Simulation summary

With HSE, we obtain for Ta3W5 in Cmmm, No. 65 a volume of 16.5 Å³/atom.

With HSE, we obtain for RbMg4PAs2 in P4/mmm, No. 123 a calculated smallest direct gap of 2.052 eV.

Calculations on Ba2CrTeO6 in Fm-3m, No. 225 with HSE yield a lowest optical phonon at the zone centre (negative if imaginary) of 121.7 cm⁻¹.

With PET-MAD-S 1.6+D3(BJ) (machine-learned potential), we obtain for 3R-molybdenum diselenide (uniaxially strained by -1.6% along [0001]) a volume of 20.3 Å³/atom.

With GGA-PBEsol, we obtain for InAl2BP4 in P3m1, No. 156 a volume of 19.3 Å³/atom.

With HSE, we obtain for tantala in Pmmn, No. 59 (uniaxially strained by +3% along [010]) a calculated band gap of 3.74 eV. As measured, unstrained Ta2O5 (phase not stated) has a band gap of 4.2 eV (300 K).

Calculations on alpha-cristobalite germania in P41212, No. 92 with WC yield an energy of formation of -1.61 eV/atom. Experiment gives GeO2 (amorphous) a formation enthalpy of -128.3 kcal/mol (298 K, glass).

With r²SCAN, we obtain for Ga2Al2As3Sb in Cmm2 (+3% uniaxial strain along [010], other dimensions held) an energy relative to the unstrained cell of 8.412 meV/atom and a uniaxial stress, positive in tension of 3.587 GPa.

With GGA-PBEsol, we obtain for YRhF6 in R-3, No. 148 (remark: without LO-TO splitting) a top optical phonon of 621 cm-1.

With r²SCAN, we obtain for dimolybdenum carbide in R-3m, No. 166 a volume of 12.4 Å³/atom.

With GGA-PBEsol, we obtain for Sc2HfGa in P4/mmm, No. 123 an energy of formation of -0.32 eV/atom.

Calculations on TaVSi2P2 in P4mm (on the lattice of TaVSi2As2) with r²SCAN yield a density of states within about 0.2 eV of the Fermi level of 0.276 states/eV per atom.

With HSE, we obtain for LaMg4Ge3 in P4/mmm, No. 123 (remark: doubtful: it includes the strain energy of another functional's geometry) an energy of formation of -0.47 eV/atom.

With r²SCAN, we obtain for Hf3GeO8 in C2/m, No. 12 (at the lattice parameters of Ti3GeO8) (remark: doubtful: the cells may differ in a second way, such as a distortion that only some of them made, so their differences needn't come from the stated change) a calculated band gap of 3.80 eV.

With MS0, we obtain for Pt2CoNi in C2/m, No. 12 a density of states within about 0.2 eV of the Fermi level of 0.371 states/eV per atom, a mean Fermi velocity of 6.631 10⁵ m/s, a spin polarisation near the Fermi level of 0.00 % and a largest spin moment on one atom of 2.091 μB.

Calculations on RuPt2CuAl2 in P-4m2 with HSE yield a density of states within about 0.2 eV of the Fermi level of 0.345 states/eV per atom, a shear modulus (Hill average) of 31.34 GPa, a Young's modulus (Hill average) of 88.30 GPa, an elastic constant C11 of 187.8 GPa, an elastic constant C12 of 141.4 GPa and an elastic constant C13 of 150.5 GPa.

With PBEsol+DMFT, we obtain for TaRu2In in Fm-3m a largest lasting moment of a d shell in the paramagnet of 0.056 μB, a largest instantaneous moment of a d shell of 1.461 μB and a mass enhancement of the quasiparticles of 1.155.

With r²SCAN, we obtain for MnFeAl2 in P4/mmm, No. 123 (under biaxial strain of +2% in the (100) plane) (remark: without LO-TO splitting) a top optical phonon of 361 cm-1.

With MACE-MPA-0+D3(BJ) (machine-learned potential), we obtain for PbZnBr2I2 in C2/m, No. 12 an energy of formation of -0.98 eV/atom.

Calculations on LiNbO3-type ZnSnO3 in R3c with GGA-PBEsol yield a lowest optical phonon at the zone centre (negative if imaginary) of 108.8 cm⁻¹, a mean lattice thermal conductivity at 300 K of 7.483 W/(m K), a lattice thermal conductivity across the c axis at 300 K of 7.226 W/(m K), a lattice thermal conductivity along the c axis at 300 K of 7.997 W/(m K) and a mean lattice thermal conductivity at 300 K with a single isotope of each element of 7.569 W/(m K).

Calculations on BeAg2SiTe4 in I-42m, No. 121 with LDA (remark: doubtful: the gap is so narrow that the bands may be crossed or inverted) yield a calculated band gap of 0.06 eV.

Calculations on MgCdZnS3 in P3m1, No. 156 with MACE-MPA-0 (machine-learned potential) yield a volume of 23.2 Å³/atom.

With PET-MAD-S 1.6 (machine-learned potential), we obtain for WCuAl4 in I4/mmm, No. 139 an elastic constant C44 of 75.36 GPa, a Poisson's ratio (Hill average) of 0.277, a longitudinal speed of sound in a polycrystal of 5.593 km/s, a transverse speed of sound in a polycrystal of 3.105 km/s and an elastic Debye temperature of 396.0 K.

With mBJ, we obtain for sodium lutetium sulfide in R-3m, No. 166 (under biaxial strain of +1.5% in the (0001) plane) a calculated band gap of 3.71 eV.